| compound | space group | system | functional | Bader charge of O (ground state) [e] | change in the Bader charge of O (from the perfect crystal) [e] |
|---|---|---|---|---|---|
| alpha-quartz silica | P3221, No. 154 | pair made of a Ge-for-Si substitution and an interstitial K atom, charge +1, atom: O with 1 Si at 1.63 Å, 1 Ge at 1.75 Å and 1 K at 2.86 Å, 1.8 Å from the defect | r²SCAN | -1.46 | 0.17 |